{"compound": "amorphous Fe69B26Ta5", "method": "r2SCAN", "remark": "a learned potential made the glass; the density missed its lab check", "mean coordination by solid-angle shells": 12.035, "mean bond length by solid-angle shells [Å]": 2.461}